Calculated properties

α-MoB2 (P6/mmm, hexagonal) by DFT (r2SCAN) → interband imaginary permittivity ε″ at 0.5 eV 41, interband imaginary permittivity ε″ at 0.75 eV 65, interband imaginary permittivity ε″ at 1 eV 44, interband imaginary permittivity ε″ at 1.25 eV 41, interband imaginary permittivity ε″ at 1.5 eV 38, interband imaginary permittivity ε″ at 2 eV 26
beta-LiPb (Pm-3m) by DFT (r2SCAN) → interband imaginary permittivity ε″ at 3 eV 0.35, interband imaginary permittivity ε″ at 5 eV 6.7
Au2PbBi (Amm2, orthorhombic) by DFT (r2SCAN) → interband imaginary permittivity ε″ at 3 eV 13, interband imaginary permittivity ε″ at 5 eV 4.8
YHfRhIr (F-43m, cubic) by DFT (r2SCAN) → interband imaginary permittivity ε″ at 0.5 eV 64, interband imaginary permittivity ε″ at 0.75 eV 34, interband imaginary permittivity ε″ at 1 eV 27, interband imaginary permittivity ε″ at 1.25 eV 17, interband imaginary permittivity ε″ at 1.5 eV 16, interband imaginary permittivity ε″ at 2 eV 9.4
HgSn3SbAs (P2_1/m, monoclinic) by r²SCAN+rVV10 → interband imaginary permittivity ε″ at 3 eV 8.0, interband imaginary permittivity ε″ at 5 eV 3.1
ScRh3Si7 (R-3c, rhombohedral) by DFT (r2SCAN) → interband imaginary permittivity ε″ at 3 eV 22, interband imaginary permittivity ε″ at 5 eV 15
YRh2Sn (P4/mmm) by DFT (r2SCAN) → interband imaginary permittivity ε″ at 3 eV 8.4, interband imaginary permittivity ε″ at 5 eV 10
Zr6PdAl (I4/mmm, tetragonal) by DFT (r2SCAN) → interband imaginary permittivity ε″ at 0.5 eV 91, interband imaginary permittivity ε″ at 0.75 eV 59, interband imaginary permittivity ε″ at 1 eV 50, interband imaginary permittivity ε″ at 1.25 eV 39, interband imaginary permittivity ε″ at 1.5 eV 31, interband imaginary permittivity ε″ at 2 eV 23
Ir3PdGe4 (Pm, monoclinic) by DFT (r2SCAN) → interband imaginary permittivity ε″ at 3 eV 16, interband imaginary permittivity ε″ at 5 eV 12
Y2Pd3ZnAl4 (P-4m2) by DFT (r2SCAN) → interband imaginary permittivity ε″ at 0.5 eV 86, interband imaginary permittivity ε″ at 0.75 eV 49, interband imaginary permittivity ε″ at 1 eV 31, interband imaginary permittivity ε″ at 1.25 eV 22, interband imaginary permittivity ε″ at 1.5 eV 18, interband imaginary permittivity ε″ at 2 eV 8.1
Mg5Rh4Au (P4/mmm, tetragonal) by DFT (r2SCAN) → interband imaginary permittivity ε″ at 3 eV 7.7, interband imaginary permittivity ε″ at 5 eV 4.8
V2Ni9Sn (P4/mmm, tetragonal) by DFT (r2SCAN) → interband imaginary permittivity ε″ at 0.5 eV 52, interband imaginary permittivity ε″ at 0.75 eV 54, interband imaginary permittivity ε″ at 1 eV 58, interband imaginary permittivity ε″ at 1.25 eV 56, interband imaginary permittivity ε″ at 1.5 eV 57, interband imaginary permittivity ε″ at 2 eV 36
NiCuGa2 (Pnma, orthorhombic) by DFT (r2SCAN) → interband imaginary permittivity ε″ at 0.5 eV 53, interband imaginary permittivity ε″ at 0.75 eV 28, interband imaginary permittivity ε″ at 1 eV 20, interband imaginary permittivity ε″ at 1.25 eV 19, interband imaginary permittivity ε″ at 1.5 eV 20, interband imaginary permittivity ε″ at 2 eV 27
Ti2Nb2Mo3 (C2/m, monoclinic) by DFT (r2SCAN) → interband imaginary permittivity ε″ at 3 eV 21, interband imaginary permittivity ε″ at 5 eV 15
Sc4SiC2Sb (P-6m2, hexagonal) by DFT (r2SCAN) → interband imaginary permittivity ε″ at 0.5 eV 14, interband imaginary permittivity ε″ at 0.75 eV 12, interband imaginary permittivity ε″ at 1 eV 8.2, interband imaginary permittivity ε″ at 1.25 eV 17, interband imaginary permittivity ε″ at 1.5 eV 24, interband imaginary permittivity ε″ at 2 eV 15
AgAu7Ga2Sb2 (I4/mmm) by DFT (r2SCAN) → interband imaginary permittivity ε″ at 0.5 eV 96, interband imaginary permittivity ε″ at 0.75 eV 65, interband imaginary permittivity ε″ at 1 eV 52, interband imaginary permittivity ε″ at 1.25 eV 39, interband imaginary permittivity ε″ at 1.5 eV 30, interband imaginary permittivity ε″ at 2 eV 16
Fe3Ge (Pm-3n, cubic) by DFT (r2SCAN) → interband imaginary permittivity ε″ at 0.5 eV 52, interband imaginary permittivity ε″ at 0.75 eV 35, interband imaginary permittivity ε″ at 1 eV 27, interband imaginary permittivity ε″ at 1.25 eV 26, interband imaginary permittivity ε″ at 1.5 eV 31, interband imaginary permittivity ε″ at 2 eV 29
Sc3ZrSn2 (Cmmm, orthorhombic) by DFT (r2SCAN) → interband imaginary permittivity ε″ at 3 eV 13, interband imaginary permittivity ε″ at 5 eV 9.4
Cu4Zn5Ga (C2/m, monoclinic) by DFT (r2SCAN) → interband imaginary permittivity ε″ at 0.5 eV 89, interband imaginary permittivity ε″ at 0.75 eV 71, interband imaginary permittivity ε″ at 1 eV 48, interband imaginary permittivity ε″ at 1.25 eV 31, interband imaginary permittivity ε″ at 1.5 eV 27, interband imaginary permittivity ε″ at 2 eV 16
CaIr2B2 (Fddd, orthorhombic) by DFT (r2SCAN) → interband imaginary permittivity ε″ at 3 eV 14, interband imaginary permittivity ε″ at 5 eV 6.1
Zr3Bi (P4/mmm) by DFT (r2SCAN) → interband imaginary permittivity ε″ at 0.5 eV 65, interband imaginary permittivity ε″ at 0.75 eV 45, interband imaginary permittivity ε″ at 1 eV 30, interband imaginary permittivity ε″ at 1.25 eV 33, interband imaginary permittivity ε″ at 1.5 eV 30, interband imaginary permittivity ε″ at 2 eV 19
Pd5AgP (P4/mmm, tetragonal) by DFT (r2SCAN) → interband imaginary permittivity ε″ at 3 eV 13, interband imaginary permittivity ε″ at 5 eV 4.7
Hf5Rh6Au (Immm) by DFT (r2SCAN) → interband imaginary permittivity ε″ at 0.5 eV 53, interband imaginary permittivity ε″ at 0.75 eV 34, interband imaginary permittivity ε″ at 1 eV 26, interband imaginary permittivity ε″ at 1.25 eV 23, interband imaginary permittivity ε″ at 1.5 eV 21, interband imaginary permittivity ε″ at 2 eV 15
MgIr2Al3 (Cmmm, orthorhombic) by DFT (r2SCAN) → interband imaginary permittivity ε″ at 3 eV 4.3, interband imaginary permittivity ε″ at 5 eV 8.2
La2Ir4GaGe3 (P-4m2, tetragonal) by DFT (r2SCAN) → interband imaginary permittivity ε″ at 0.5 eV 36, interband imaginary permittivity ε″ at 0.75 eV 37, interband imaginary permittivity ε″ at 1 eV 34, interband imaginary permittivity ε″ at 1.25 eV 27, interband imaginary permittivity ε″ at 1.5 eV 24, interband imaginary permittivity ε″ at 2 eV 17
NbCoRhZn (F-43m) by DFT (r2SCAN) → interband imaginary permittivity ε″ at 0.5 eV 49, interband imaginary permittivity ε″ at 0.75 eV 36, interband imaginary permittivity ε″ at 1 eV 21, interband imaginary permittivity ε″ at 1.25 eV 25, interband imaginary permittivity ε″ at 1.5 eV 24, interband imaginary permittivity ε″ at 2 eV 25
Zr5Co4Ru (P4/mmm, tetragonal) by DFT (r2SCAN) → interband imaginary permittivity ε″ at 0.5 eV 40, interband imaginary permittivity ε″ at 0.75 eV 30, interband imaginary permittivity ε″ at 1 eV 17, interband imaginary permittivity ε″ at 1.25 eV 15, interband imaginary permittivity ε″ at 1.5 eV 17, interband imaginary permittivity ε″ at 2 eV 17
Zr6Zn5Sn (Immm, orthorhombic) by DFT (r2SCAN) → interband imaginary permittivity ε″ at 3 eV 15, interband imaginary permittivity ε″ at 5 eV 8.7
Pd2HfIn (Fm-3m, cubic) by DFT (r2SCAN) → interband imaginary permittivity ε″ at 3 eV 9.7, interband imaginary permittivity ε″ at 5 eV 11
La3PdC (C2/m) by DFT (r2SCAN) → interband imaginary permittivity ε″ at 3 eV 11, interband imaginary permittivity ε″ at 5 eV 6.1
Ba3Au4Zn7 (C2/m, monoclinic) by DFT (r2SCAN) → interband imaginary permittivity ε″ at 3 eV 8.5, interband imaginary permittivity ε″ at 5 eV 4.4
Pd8AgSn2 (Immm) by DFT (r2SCAN) → interband imaginary permittivity ε″ at 0.5 eV 96, interband imaginary permittivity ε″ at 0.75 eV 45, interband imaginary permittivity ε″ at 1 eV 30, interband imaginary permittivity ε″ at 1.25 eV 27, interband imaginary permittivity ε″ at 1.5 eV 25, interband imaginary permittivity ε″ at 2 eV 17